Simulation summary

Q: What does DFT-HSE06 give for orthorhombic CsNdHgTe$_3$ (Cmcm) (remark: 4f levels left out)?
A: The calculated band gap is 1.7 eV.

Task: estimate the DFT-HSE06 result for orthorhombic In$_4$AsP$_3$ (Amm2).
Answer: calculated band gap 1.1 eV

Q: What does DFT-HSE06 give for orthorhombic BaSrSm$_4$O$_8$ (Pmc2$_1$) (remark: 4f levels left out)?
A: The calculated band gap is 4.7 eV.

Task: estimate the DFT-r2SCAN result for tetragonal V$_3$O$_7$ (trivanadium heptoxide) (I4/mmm).
Answer: calculated band gap 0.0 eV

Q: What does DFT-HSE06 give for orthorhombic Li$_2$MgSiS$_4$ (Pmn2$_1$)?
A: The calculated band gap is 4.5 eV.

Q: What does DFT-r2SCAN give for hexagonal Hf$_3$Ti$_2$Al$_3$ (P6$_3$/mcm)?
A: The calculated band gap is 0.0 eV.

Q: What does DFT-HSE06 give for hexagonal CaGa$_2$P$_2$ (P6$_3$/mmc)?
A: The calculated band gap is 0.8 eV.

Task: estimate the DFT-r2SCAN result for BaLaF5 (P21/c).
Answer: calculated band gap 7.0 eV

Q: What does DFT-HSE06 give for tetragonal VSiO$_4$ (I4$_1$/amd)?
A: The calculated band gap is 2.7 eV.

Q: What does HSE06 with spin-orbit coupling give for NaScGe2O6 pyroxene?
A: The calculated band gap is 5.6 eV.

Task: estimate the DFT-r2SCAN result for tetragonal Li$_2$MgTiO$_4$ (I-4m2).
Answer: calculated band gap 2.3 eV

Task: estimate the DFT-HSE06 result for monoclinic KBaBP$_2$O$_8$ (Cc).
Answer: calculated band gap 7.2 eV